At the r²SCAN+rVV10 on r²SCAN geometries level, brittle cleavage along a (111) sheet of Zr solutes occupying Co lattice sites in cubic CoSi2 [Fm-3m] (fluorite prototype, 2.05 Zr/nm² or 1 per 4 primitive cells in the plane, uncharged cell, cleavage between planes with d = 1.53 Å, Si outermost on both fracture surfaces) (remark: not checked against measurements) shows a change in unrelaxed cleavage energy per Zr atom with respect to the pristine crystal of -0.96 eV, a rigid-block cohesive strength estimated at the separation of maximum traction in r2SCAN of 29.1 GPa and a relative change in peak traction compared with the pure crystal, estimated at the r2SCAN peak opening of -8.5 %.